Relaxed structures from a DFT study of an In vacancy near the interface of Al2O3 on In0.5Ga0.5As(110)

They can include metastable forms and reference structures, such as a clean host or a free molecule. Learned potentials proposed many of the starting structures, and made any amorphous part.

A periodic cell (Al60As54Ga30H4In23O90, net moment 1 μB), relaxed in r2SCAN:
261
Lattice="11.849 0 0 0 12.4576 0 0.4713 -0.3127 30.4117" pbc="T T T"
As 1.66 8.258 0.209
As 7.328 8.268 0.245
As 1.656 -0.002 0.336
As 1.701 4.152 0.323
As 7.783 4.139 0.468
Ga 3.125 6.248 0.618
Ga 9.044 1.889 0.697
Ga 8.862 6.452 0.684
Ga 8.928 10.037 0.766
As 7.676 12.292 0.846
Ga 2.763 10.32 0.867
Ga 2.752 2.073 1.03
H 8.477 12.276 2.132
In 11.802 4.13 2.2
In 0.328 8.24 2.477
In 6.08 4.184 2.551
As 10.407 6.278 2.604
In 6.028 8.19 2.561
As 10.488 10.264 2.646
In 0.235 12.374 2.556
As 10.454 1.979 2.708
As 4.421 10.287 2.663
In 5.816 0.006 2.821
As 4.378 2.179 2.828
As 4.365 6.149 2.751
As 7.681 4.098 4.623
As 7.703 8.254 4.601
As 1.744 -0.015 4.713
As 7.672 -0.047 4.698
Ga 9.059 6.152 4.726
As 1.769 8.2 4.67
Ga 3.057 10.32 4.732
Ga 9.054 10.324 4.673
Ga 9.062 2.041 4.832
Ga 3.078 6.054 4.906
Ga 3.004 2.16 4.97
As 1.525 4.148 5.59
In 11.899 0.102 6.722
As 10.543 2.357 6.747
As 10.472 6.032 6.727
In 11.951 8.203 6.685
In 6.159 8.321 6.701
As 4.487 10.334 6.729
As 10.417 10.362 6.723
As 4.611 1.99 6.804
In 6.139 4.117 6.75
As 4.629 6.242 6.771
In 6.141 12.346 6.804
As 1.804 4.128 8.256
As 1.747 -0.016 8.742
Ga 9.099 2.001 8.691
Ga 3.155 6.19 8.706
As 1.748 8.252 8.734
Ga 3.144 2.05 8.759
As 7.711 4.074 8.829
Ga 9.066 6.145 8.759
As 7.732 8.257 8.774
Ga 3.085 10.342 8.755
Ga 9.074 10.334 8.79
As 7.716 -0.06 8.859
In 11.999 4.088 10.541
In 0.185 -0.03 10.843
As 10.407 2.024 10.812
As 4.473 6.161 10.787
As 10.429 6.177 10.831
In 6.078 8.231 10.811
In 0.178 8.26 10.832
As 4.504 10.332 10.767
As 10.428 10.343 10.839
In 6.055 -0.018 10.885
As 4.45 2.052 10.874
In 6.084 4.1 10.871
As 1.749 4.097 12.739
Ga 3.117 6.166 12.826
Ga 3.193 10.326 12.839
Ga 8.946 10.363 12.818
As 1.794 -0.081 12.915
Ga 9.036 2.058 12.907
Ga 9.047 6.167 12.92
As 7.652 8.227 12.909
As 1.789 8.264 12.893
As 7.63 0.012 12.976
Ga 3.12 2.027 12.97
As 7.641 4.12 12.986
In 11.874 -0.112 14.842
As 10.278 10.297 14.843
As 4.62 10.401 14.843
As 10.485 2.059 14.922
In 12.075 4.111 14.909
As 4.388 6.163 14.94
In 11.977 8.345 14.928
As 10.465 6.185 14.97
In 6.029 8.21 14.994
As 4.458 2.009 15.118
In 6.016 4.089 15.085
In 6.267 0.016 15.27
Ga 2.633 6.464 16.66
Ga 3.077 10.348 16.717
As 1.623 -0.084 16.905
Ga 8.93 10.281 16.906
Ga 2.807 2.039 16.991
As 7.925 3.863 16.951
Ga 9.037 6.045 16.978
As 7.579 8.074 17.143
As 1.436 8.518 17.129
Ga 9.579 1.832 17.231
As 1.497 4.268 17.243
As 7.832 0.012 17.418
H 4.045 10.507 17.963
H 7.187 3.98 18.27
O 3.589 6.618 18.313
O 10.326 9.973 18.277
O 10.817 2.798 18.424
O 9.975 5.535 18.837
O 3.398 1.436 18.889
O 10.453 0.46 19.057
O 4.982 4.043 19.132
Al 11.331 4.416 19.057
Al 10.976 11.326 19.2
Al 2.098 0.128 19.272
Al 3.788 5.261 19.386
Al 3.849 7.825 19.568
Al 7.03 8.425 19.596
O 5.15 9.005 19.562
Al 9.73 9.084 19.71
O 8.038 9.856 19.671
O 0.785 11.161 19.72
Al 11.153 1.802 19.947
O 8.751 7.643 19.861
Al 4.019 2.661 19.985
O 6.259 11.547 20.058
O 2.768 4.062 20.217
Al 8.994 6.008 20.234
O 3.19 11.262 20.242
O 1.098 1.345 20.262
O 2.288 8.345 20.349
Al 4.845 10.594 20.311
O 5.93 2.277 20.416
Al 6.239 3.993 20.392
O 0.708 5.683 20.404
O 7.342 5.366 20.525
O 4.506 6.476 20.517
Al 1.876 10.09 20.531
O 10.922 3.589 20.714
O 11.274 8.517 20.661
Al 6.305 0.652 20.76
O 10.058 10.718 20.76
Al 8.094 11.177 20.757
Al 0.778 7.373 20.893
O 8.035 0.501 21.114
O 6.683 7.928 21.376
Al 1.656 4.595 21.485
Al 5.926 6.303 21.597
O 10.66 1.185 21.695
O 3.539 2.129 21.674
Al 1.847 1.764 21.789
O 5.442 4.481 21.917
O 9.814 5.914 21.859
Al 11.165 9.929 21.969
O 5.232 0.391 22.08
O 4.964 10.165 22.092
Al 8.999 1.388 22.235
Al 10.197 4.179 22.226
O 1.175 9.947 22.15
O 7.747 10.46 22.388
O 1.126 3.181 22.516
Al 6.441 9.232 22.536
O 8.728 3.124 22.608
O 2.612 5.418 22.717
O 0.554 7.057 22.709
O 1.404 0.484 22.962
Al 4.811 1.95 22.998
Al 10.611 7.132 22.994
Al 11.455 0.403 23.059
O 5.184 6.578 23.168
O 10.406 8.861 23.177
Al 4.745 11.58 23.235
Al 4.315 5.009 23.337
O 11.023 11.222 23.296
O 8.923 0.418 23.719
O 11.114 4.372 23.711
Al 1.95 9.645 23.714
O 2.875 8.16 23.823
O 6.436 1.944 23.898
Al 1.947 6.599 23.914
Al 7.942 11.36 23.942
O 4.261 3.397 24.047
Al 7.58 3.282 24.116
O 3.198 10.869 24.138
O 4.071 0.716 24.162
O 6.123 8.721 24.175
O 6.244 11.664 24.192
Al 0.447 2.979 24.289
O 11.169 1.538 24.374
Al 4.513 7.635 24.399
Al 2.328 0.556 24.49
O 10.103 6.696 24.62
Al 10.703 10.018 24.597
O 6.906 4.735 24.665
O 3.586 6.009 24.912
O 0.681 9.657 24.913
O 2.043 2.229 24.972
O 8.85 10.253 24.957
Al 9.492 1.259 25.239
Al 5.988 0.64 25.286
Al 11.21 5.324 25.257
O 8.809 2.902 25.355
O 0.891 6.377 25.395
Al 3.685 2.775 25.584
O 12.057 3.824 25.849
Al 6.538 8.503 25.896
O 2.03 -0.216 26.04
O 7.707 0.454 25.975
Al 3.312 11.017 25.975
O 7.508 7.004 26.074
O 4.803 8.167 26.122
Al 9.26 7.024 26.16
O 5.006 1.794 26.346
Al 6.835 5.301 26.295
O 4.92 11.465 26.309
O 10.762 10.312 26.373
Al 3.768 5.6 26.644
O 2.977 3.975 26.743
O 10.192 5.644 26.768
O 2.506 9.701 26.829
Al 0.641 9.933 26.773
Al 8.97 10.094 26.788
O 10.081 1.407 26.89
O 7.122 9.814 26.922
O 5.358 5.431 27.091
Al 1.165 6.798 27.148
Al 8.971 3.038 27.16
Al 1.298 3.651 27.223
O 9.437 8.364 27.29
O 2.884 6.949 27.438
O 7.723 4.302 27.491
Al 3.723 8.554 27.52
O 12.136 8.26 27.594
Al 7.905 0.331 27.742
Al 5.744 10.728 27.696
Al 1.742 0.313 27.819
O 0.931 1.979 27.843
O 0.735 5.24 27.961
O 0.487 11.448 27.977
O 9.064 11.457 27.988
Al 4.944 1.21 28.099
O 3.377 0.544 28.235
O 6.265 -0.128 28.309
Al 11.067 1.844 28.266
O 8.03 1.982 28.285
O 10.386 3.496 28.328
Al 10.843 5.198 28.36
O 4.728 9.571 28.479
Al 10.646 8.242 28.632
Al 10.709 11.469 28.806
Al 6.943 3.316 28.868
O 5.416 2.575 29.034
O 10.493 6.594 29.362
O 10.686 0.693 29.524
O 10.561 9.799 29.506
H 4.67 5.848 29.888

A periodic cell (Al60As54Ga30H4In23O90, net moment 1 μB), relaxed in r2SCAN:
261
Lattice="11.849 0 0 0 12.4576 0 0.4713 -0.3127 30.4117" pbc="T T T"
As 1.666 8.221 0.222
As 7.358 8.322 0.152
As 7.814 4.149 0.423
As 1.646 12.42 0.35
Ga 9.009 1.877 0.642
Ga 8.839 6.475 0.642
Ga 3.185 6.291 0.685
Ga 8.986 10.035 0.724
As 7.704 12.23 0.747
Ga 2.777 10.286 0.86
Ga 2.855 1.876 1.205
As 1.936 4.157 1.459
H 8.526 12.262 2.024
In 6.18 4.171 2.534
In 0.301 8.222 2.482
In 6.218 8.31 2.519
As 4.637 6.269 2.627
As 10.262 6.371 2.634
In 0.183 12.347 2.559
As 10.295 1.866 2.705
As 4.689 2.003 2.731
In 11.463 4.121 2.684
As 4.41 10.226 2.666
As 10.456 10.233 2.668
In 5.972 12.261 2.789
As 1.911 4.135 4.028
Ga 3.203 6.218 4.619
As 1.717 -0.036 4.682
Ga 3.147 2.012 4.678
As 7.668 4.088 4.661
As 1.73 8.209 4.663
As 7.65 8.282 4.703
Ga 3.033 10.31 4.742
Ga 8.991 6.191 4.806
Ga 9.064 10.299 4.762
As 7.641 12.332 4.781
Ga 8.979 1.97 4.869
As 10.515 2.374 6.72
In 6.048 4.114 6.737
As 4.412 6.153 6.747
In 11.933 8.135 6.737
In 5.992 8.24 6.744
In 5.993 -0.038 6.825
In 11.902 0.131 6.752
As 4.408 2.063 6.786
As 10.453 5.965 6.762
As 4.416 10.334 6.761
As 10.456 10.35 6.761
As 1.489 4.126 8.418
Ga 9.071 2.046 8.702
As 1.698 0 8.787
As 7.657 -0.019 8.832
Ga 2.944 2.171 8.832
As 7.629 4.084 8.822
Ga 2.956 6.059 8.789
Ga 9.028 6.135 8.784
As 1.7 8.232 8.785
As 7.663 8.241 8.761
Ga 3.008 10.336 8.788
Ga 8.998 10.342 8.768
In 0.188 4.099 10.695
As 10.351 2.072 10.845
As 4.423 6.17 10.786
In 6.03 8.229 10.827
In 11.928 8.257 10.849
As 4.463 10.34 10.777
As 10.334 10.348 10.839
In 6.011 -0.005 10.886
In 11.933 -0.016 10.854
As 4.391 2.049 10.873
In 6.016 4.1 10.89
As 10.366 6.149 10.878
Ga 3.081 6.175 12.841
Ga 3.137 10.331 12.847
Ga 8.876 10.366 12.832
As 1.736 -0.076 12.907
Ga 8.966 2.052 12.905
As 1.726 4.102 12.871
Ga 8.977 6.174 12.931
As 7.587 8.235 12.936
As 1.733 8.268 12.889
As 7.56 0.012 12.997
Ga 3.083 2.023 12.985
As 7.578 4.122 13.002
In 11.828 -0.104 14.841
As 10.237 10.303 14.842
As 10.439 2.067 14.907
In 11.928 8.342 14.925
As 4.547 10.405 14.869
In 12.03 4.118 14.977
As 4.335 6.178 14.965
As 10.414 6.187 14.971
In 5.97 8.224 15.021
As 4.415 2.001 15.136
In 5.948 4.097 15.091
In 6.214 0.006 15.297
Ga 2.58 6.474 16.683
Ga 2.993 10.325 16.733
As 1.567 -0.084 16.919
As 7.873 3.882 16.944
Ga 8.914 10.288 16.918
Ga 2.77 2.03 16.996
Ga 8.996 6.06 16.97
As 1.35 8.501 17.148
Ga 9.498 1.852 17.18
As 7.549 8.089 17.15
As 1.464 4.263 17.297
As 7.803 0.013 17.432
H 3.947 10.447 17.994
H 7.18 3.966 18.29
O 3.567 6.641 18.318
O 10.323 9.969 18.283
O 10.742 2.765 18.4
O 9.951 5.528 18.821
O 3.391 1.442 18.884
Al 11.279 4.373 18.995
O 10.428 0.434 19.089
O 4.973 4.06 19.121
Al 10.987 11.319 19.197
Al 2.095 0.135 19.27
Al 3.777 5.277 19.382
Al 3.855 7.843 19.57
Al 7.032 8.44 19.597
O 5.155 9.023 19.574
Al 9.734 9.09 19.722
O 8.043 9.866 19.683
O 0.794 11.162 19.73
Al 11.134 1.79 19.928
O 8.754 7.651 19.857
Al 4.018 2.672 19.971
O 6.264 11.556 20.063
O 1.088 1.353 20.249
O 2.777 4.071 20.226
Al 8.995 6.017 20.225
Al 4.85 10.609 20.324
O 3.199 11.29 20.264
O 5.928 2.292 20.405
Al 6.236 4.009 20.375
O 0.745 5.727 20.445
O 2.305 8.375 20.363
O 7.341 5.381 20.524
O 4.515 6.488 20.511
Al 1.893 10.113 20.547
Al 6.314 0.667 20.745
O 10.928 3.596 20.68
O 11.274 8.521 20.688
O 10.064 10.718 20.771
Al 8.109 11.193 20.758
Al 0.801 7.403 20.917
O 8.041 0.518 21.111
O 6.692 7.941 21.379
Al 1.668 4.618 21.485
Al 5.935 6.314 21.59
O 10.665 1.206 21.695
O 3.543 2.129 21.661
Al 1.849 1.778 21.767
O 9.825 5.929 21.848
O 5.447 4.489 21.911
Al 11.169 9.94 21.978
O 5.256 0.409 22.082
O 4.973 10.181 22.106
Al 9.005 1.406 22.227
Al 10.216 4.194 22.196
O 1.18 9.961 22.16
O 7.753 10.477 22.394
O 1.135 3.193 22.505
Al 6.451 9.245 22.536
O 8.742 3.145 22.595
O 2.621 5.428 22.733
O 0.569 7.095 22.74
Al 11.465 0.415 23.047
O 1.412 0.503 22.953
Al 4.821 1.971 22.978
Al 10.62 7.153 22.983
O 5.194 6.591 23.163
O 10.408 8.879 23.194
Al 4.759 11.604 23.238
Al 4.325 5.023 23.33
O 11.033 11.238 23.304
O 8.929 0.435 23.713
O 11.128 4.388 23.686
Al 1.959 9.656 23.717
O 2.89 8.177 23.839
O 6.452 1.972 23.889
Al 1.961 6.614 23.923
Al 7.952 11.376 23.942
O 4.271 3.409 24.037
Al 7.601 3.309 24.098
O 3.197 10.896 24.134
O 4.081 0.743 24.155
O 6.138 8.733 24.178
O 6.254 11.688 24.204
Al 0.452 2.991 24.26
O 11.181 1.55 24.362
Al 4.53 7.645 24.399
Al 2.34 0.568 24.477
O 10.112 6.703 24.609
Al 10.715 10.037 24.606
O 6.916 4.752 24.659
O 3.611 6.022 24.918
O 0.694 9.673 24.92
O 2.046 2.242 24.979
O 8.864 10.28 24.967
Al 9.51 1.276 25.223
Al 11.218 5.338 25.232
Al 6.026 0.689 25.262
O 8.827 2.921 25.34
O 0.91 6.368 25.409
Al 3.703 2.775 25.566
O 12.047 3.829 25.823
Al 6.553 8.514 25.897
O 2.05 -0.191 26.037
O 7.726 0.481 25.97
Al 3.315 11.023 25.968
O 7.526 7.014 26.072
O 4.821 8.171 26.126
Al 9.277 7.033 26.152
O 5.022 1.797 26.338
Al 6.851 5.315 26.289
O 4.917 11.444 26.323
O 10.778 10.314 26.389
Al 3.794 5.607 26.645
O 3 3.981 26.729
O 10.225 5.66 26.76
O 2.517 9.707 26.831
Al 0.658 9.931 26.775
Al 8.98 10.099 26.791
O 10.11 1.424 26.871
O 7.134 9.818 26.931
Al 8.989 3.046 27.145
O 5.382 5.439 27.105
Al 1.313 3.648 27.152
Al 1.187 6.781 27.161
O 9.453 8.368 27.286
O 2.903 6.951 27.443
O 7.746 4.313 27.475
Al 3.737 8.56 27.515
O 12.159 8.25 27.592
Al 7.909 0.336 27.734
Al 5.747 10.725 27.703
Al 1.762 0.336 27.802
O 0.958 2.017 27.87
O 0.771 5.202 27.982
O 0.514 11.472 27.968
O 9.077 11.471 27.979
Al 4.958 1.216 28.092
O 6.273 -0.125 28.304
O 3.384 0.57 28.253
Al 11.082 1.856 28.251
O 8.046 1.99 28.268
O 10.398 3.503 28.323
Al 10.862 5.198 28.348
O 4.738 9.562 28.497
Al 10.667 8.243 28.62
Al 6.955 3.327 28.844
Al 10.729 11.48 28.778
O 5.431 2.589 29.012
O 10.526 6.594 29.352
O 10.706 0.703 29.505
O 10.619 9.81 29.478
H 4.359 5.506 29.785

A periodic cell (Al60As54Ga30H4In23O90, net moment 1 μB), relaxed in r2SCAN:
261
Lattice="11.849 0 0 0 12.4576 0 0.4713 -0.3127 30.4117" pbc="T T T"
As 1.597 8.151 0.173
As 7.336 8.225 0.229
As 1.63 12.341 0.291
As 7.788 4.149 0.444
Ga 3.022 6.089 0.476
Ga 9.1 1.914 0.671
Ga 2.793 2.004 0.743
Ga 8.906 6.428 0.69
Ga 8.96 10.02 0.745
Ga 2.745 10.204 0.755
As 7.782 12.259 0.804
H 8.598 12.304 2.081
In 0.258 4.13 2.221
As 4.537 1.953 2.481
In 6.1 4.069 2.517
In 0.291 8.2 2.456
In 0.193 12.356 2.498
As 10.525 2.044 2.649
As 10.462 6.178 2.57
In 6.22 8.341 2.591
As 4.345 10.159 2.635
As 10.467 10.228 2.659
In 5.913 12.246 2.699
As 3.992 5.722 2.753
As 2.233 4.395 4.074
As 1.731 0.089 4.633
Ga 3.226 2.103 4.585
As 7.668 4.087 4.606
Ga 9.13 6.087 4.718
As 7.715 8.181 4.713
As 1.646 8.418 4.704
Ga 9.033 10.322 4.7
As 7.641 12.395 4.681
Ga 9.072 2.024 4.756
Ga 3.043 10.448 4.754
Ga 3.108 6.522 4.974
In 11.921 0.177 6.713
As 4.452 2.103 6.728
As 10.529 2.414 6.686
In 6.091 4.144 6.713
As 4.479 10.404 6.737
As 10.412 10.42 6.734
In 6.068 0.033 6.787
As 10.505 5.977 6.758
In 11.881 8.214 6.784
In 6.08 8.324 6.785
As 4.516 6.246 6.891
As 1.529 4.193 8.425
Ga 9.103 2.098 8.689
As 1.722 0.043 8.753
As 7.683 0.043 8.829
Ga 2.977 2.214 8.784
As 7.654 4.134 8.813
Ga 9.068 6.171 8.777
As 1.72 8.296 8.783
As 7.729 8.3 8.796
Ga 3.053 10.391 8.767
Ga 9.026 10.416 8.784
Ga 2.98 6.125 8.858
In 0.227 4.142 10.703
In 11.978 0.038 10.843
As 10.386 2.119 10.835
As 4.456 6.218 10.832
In 6.063 8.277 10.84
As 4.492 10.385 10.767
As 10.377 10.405 10.841
In 6.034 0.046 10.88
As 4.408 2.095 10.851
In 6.044 4.138 10.887
As 10.405 6.193 10.876
In 11.963 8.307 10.862
Ga 3.166 10.369 12.841
Ga 8.912 10.41 12.832
As 1.767 -0.035 12.903
Ga 9.003 2.09 12.905
As 1.754 4.14 12.883
Ga 3.111 6.211 12.877
Ga 9.015 6.213 12.935
As 1.763 8.307 12.903
As 7.626 8.276 12.94
As 7.591 0.054 12.987
Ga 3.114 2.063 12.981
As 7.614 4.16 12.997
In 11.857 -0.07 14.842
As 10.261 10.339 14.847
As 10.459 2.095 14.925
In 11.959 8.383 14.944
As 4.589 10.44 14.851
In 12.052 4.142 14.987
As 4.375 6.204 14.985
As 10.448 6.221 14.983
In 6.003 8.254 15.022
As 4.445 2.033 15.135
In 5.991 4.121 15.095
In 6.247 0.043 15.291
Ga 2.607 6.487 16.688
Ga 3.053 10.372 16.729
As 1.598 -0.061 16.913
Ga 8.922 10.305 16.917
Ga 2.794 2.054 17.003
As 7.907 3.893 16.957
Ga 9.026 6.071 16.986
Ga 9.55 1.86 17.226
As 7.571 8.1 17.152
As 1.413 8.543 17.15
As 1.486 4.284 17.299
As 7.821 0.034 17.433
H 4.03 10.528 17.97
H 7.177 4.006 18.281
O 3.574 6.633 18.332
O 10.323 9.982 18.281
O 10.791 2.802 18.431
O 9.971 5.542 18.848
O 3.394 1.445 18.892
O 10.444 0.462 19.075
O 4.975 4.055 19.135
Al 11.323 4.416 19.06
Al 10.976 11.333 19.204
Al 2.094 0.139 19.277
Al 3.778 5.27 19.395
Al 3.852 7.833 19.585
Al 7.031 8.434 19.601
O 5.15 9.014 19.567
Al 9.731 9.09 19.714
O 8.039 9.863 19.677
O 0.787 11.171 19.722
O 8.752 7.649 19.872
Al 11.148 1.806 19.951
Al 4.016 2.669 19.989
O 6.261 11.553 20.057
O 2.77 4.067 20.235
Al 8.997 6.015 20.247
O 1.094 1.356 20.267
Al 4.845 10.605 20.309
O 3.189 11.275 20.25
O 5.928 2.287 20.413
Al 6.237 4.002 20.389
O 0.714 5.696 20.425
O 2.293 8.357 20.362
O 7.342 5.375 20.535
O 4.51 6.481 20.527
Al 1.876 10.101 20.532
Al 6.31 0.661 20.75
O 10.931 3.594 20.722
O 11.275 8.524 20.665
O 10.058 10.723 20.765
Al 8.099 11.187 20.759
Al 0.783 7.385 20.902
O 8.038 0.511 21.112
O 6.683 7.935 21.379
Al 1.656 4.6 21.497
Al 5.932 6.307 21.601
O 10.663 1.194 21.705
O 3.538 2.126 21.676
Al 1.844 1.771 21.795
O 5.444 4.481 21.921
O 9.822 5.915 21.872
Al 11.162 9.934 21.971
O 5.245 0.4 22.078
O 1.17 9.956 22.15
O 4.966 10.174 22.091
Al 9.001 1.395 22.235
Al 10.211 4.18 22.238
O 7.746 10.47 22.39
O 1.129 3.187 22.531
Al 6.442 9.241 22.534
O 8.735 3.131 22.611
O 2.617 5.424 22.726
O 0.561 7.073 22.72
O 1.406 0.482 22.961
Al 4.813 1.959 22.992
Al 10.618 7.136 23.002
Al 11.458 0.406 23.065
O 5.193 6.579 23.173
O 10.402 8.864 23.179
Al 4.751 11.59 23.228
Al 4.32 5.012 23.339
O 11.016 11.227 23.3
O 8.92 0.422 23.718
O 11.12 4.364 23.733
Al 1.949 9.646 23.706
O 2.881 8.167 23.827
O 6.442 1.954 23.893
Al 1.953 6.605 23.917
Al 7.941 11.365 23.944
O 4.263 3.4 24.05
Al 7.585 3.293 24.111
O 3.194 10.876 24.126
O 4.085 0.717 24.159
O 6.124 8.728 24.173
O 6.242 11.668 24.2
Al 0.46 2.976 24.317
O 11.173 1.537 24.386
Al 4.519 7.638 24.399
Al 2.341 0.542 24.484
O 10.12 6.699 24.628
Al 10.697 10.019 24.595
O 6.901 4.737 24.668
O 3.597 6.016 24.917
O 0.683 9.666 24.908
O 2.053 2.213 24.965
O 8.84 10.252 24.96
Al 9.493 1.264 25.232
Al 6 0.663 25.265
Al 11.226 5.317 25.272
O 8.809 2.907 25.354
O 0.9 6.383 25.396
Al 3.678 2.772 25.581
O 12.091 3.828 25.879
Al 6.544 8.506 25.89
O 2.051 -0.226 26.04
O 7.704 0.458 25.971
Al 3.313 10.993 25.96
O 7.509 7.004 26.068
O 4.811 8.173 26.123
Al 9.26 7.018 26.156
O 5.008 1.789 26.341
Al 6.833 5.304 26.297
O 4.908 11.438 26.327
O 10.755 10.293 26.37
Al 3.774 5.594 26.644
O 2.984 3.974 26.742
O 10.177 5.629 26.765
O 2.508 9.685 26.825
Al 0.64 9.929 26.762
Al 8.968 10.084 26.788
O 10.061 1.396 26.888
O 7.121 9.804 26.935
O 5.363 5.44 27.108
Al 1.176 6.805 27.142
Al 8.967 3.035 27.159
Al 1.319 3.655 27.294
O 9.433 8.352 27.295
O 2.895 6.945 27.444
O 7.718 4.298 27.49
Al 3.73 8.549 27.517
O 12.139 8.261 27.582
Al 7.91 0.327 27.734
Al 5.74 10.715 27.706
Al 1.747 0.298 27.806
O 0.924 1.94 27.798
O 0.721 5.272 27.959
O 0.483 11.435 27.953
O 9.066 11.449 27.986
Al 4.953 1.199 28.082
Al 11.073 1.834 28.24
O 6.269 -0.138 28.308
O 3.373 0.572 28.262
O 8.022 1.979 28.283
O 10.39 3.487 28.323
Al 10.835 5.193 28.353
O 4.721 9.559 28.506
Al 10.659 8.23 28.618
Al 10.714 11.461 28.795
Al 6.934 3.312 28.86
O 5.413 2.559 29.035
O 10.481 6.589 29.359
O 10.702 0.689 29.506
O 10.571 9.782 29.496
H 4.769 5.863 29.978
As 2.13 3.72 30.388
